Simulation summary

## AlHfN3Ti3 (P-3m1, trigonal), +1% uniaxial deformation along [0001]
LDA results
energy relative to the unstrained cell: 1.060 meV/atom
uniaxial stress, positive in tension: 3.304 GPa

## CaO6SrTi2 (Cmmm, orthorhombic), under biaxial strain of -2% in the (001) plane
r²SCAN results
remark: doubtful
energy relative to the unstrained cell: 9.702 meV/atom

## fluorite-type NiSi2, -1.2% uniaxial deformation along [001]
MACE-MPA-0 (machine-learned potential) results
energy relative to the unstrained cell: 0.707 meV/atom
uniaxial stress, positive in tension: -1.391 GPa

## breithauptite (NiSb) (P63/mmc, hexagonal), under biaxial strain of -1.5% in the (0001) plane
PET-OMat-S (machine-learned potential) results
energy relative to the unstrained cell: 3.185 meV/atom
mean in-plane stress, positive in tension: -2.064 GPa

## LuO7Si2Y (C2, monoclinic), uniaxially strained by +1.6% along [001], zero transverse strain
r²SCAN results
energy relative to the unstrained cell: 1.730 meV/atom
uniaxial stress, positive in tension: 3.298 GPa

## Cd2HgS2Se (P3m1, trigonal), under biaxial strain of +0.8% in the (0001) plane
PET-MAD-S 1.6 (machine-learned potential) results
energy relative to the unstrained cell: 0.893 meV/atom
mean in-plane stress, positive in tension: 0.675 GPa

## V2O5, sheet, +1.5% uniaxial strain along a shortest lattice vector
PET-OMAD-S (machine-learned potential) results
energy relative to the unstrained cell: 1.308 meV/atom
uniaxial stress, positive in tension: 1.019 N/m

## PbGePBr (Pmn21), -1% biaxial strain in the (010) plane
LDA results
energy relative to the unstrained cell: 1.369 meV/atom
mean in-plane stress, positive in tension: -0.934 GPa